{"formula": "HfWSe2Te2", "sg": "P-6m2, No. 187", "case": "on the lattice of WMoSe2Te2", "xc": "PBE+D3(BJ)", "density of states within about 0.2 eV of the Fermi level [states/eV per atom]": 0.684}
{"formula": "GeGaSbTe4", "case": "sheet", "xc": "DFT-PBE", "density of states within about 0.2 eV of the Fermi level [states/eV per atom]": 0.262}
{"formula": "Co2GeSi", "sg": "P21/m, No. 11", "xc": "DFT-PBE", "density of states within about 0.2 eV of the Fermi level [states/eV per atom]": 0.572, "spin polarisation near the Fermi level [%]": -13.33, "largest spin moment on one atom [μB]": 0.351}
{"formula": "Y3AlP4", "sg": "Pm-3m", "xc": "DFT (r2SCAN)", "density of states within about 0.2 eV of the Fermi level [states/eV per atom]": 0.122, "shear modulus (Hill average) [GPa]": 56.64, "Young's modulus (Hill average) [GPa]": 139.8, "elastic constant C11 [GPa]": 195.8, "elastic constant C12 [GPa]": 33.63, "elastic constant C44 [GPa]": 44.40}
{"formula": "InAgAu2Sn2", "sg": "Immm", "case": "on the lattice of InCuAu2Sn2", "xc": "DFT (r2SCAN)", "remark": "doubtful: it relaxed to a cell whose proportions differ from the given one's by over 8%", "density of states within about 0.2 eV of the Fermi level [states/eV per atom]": 0.356}
{"formula": "NiPd2PtSi2", "sg": "P-4m2, No. 115", "case": "+1.5% biaxial strain in the (100) plane", "xc": "DFT-PBEsol", "density of states within about 0.2 eV of the Fermi level [states/eV per atom]": 0.544, "energy relative to the unstrained cell [meV/atom]": 4.387, "mean in-plane stress, positive in tension [GPa]": 2.847}
{"formula": "MoV2NbSe6", "sg": "R3, No. 146", "xc": "PW91", "remark": "doubtful", "density of states within about 0.2 eV of the Fermi level [states/eV per atom]": 0.669, "spin polarisation near the Fermi level [%]": 17.18, "largest spin moment on one atom [μB]": 1.395}
{"formula": "D022 Ni3V", "case": "at 8 GPa", "xc": "DFT-PBEsol", "density of states within about 0.2 eV of the Fermi level [states/eV per atom]": 0.660, "mean Fermi velocity [10⁵ m/s]": 2.729}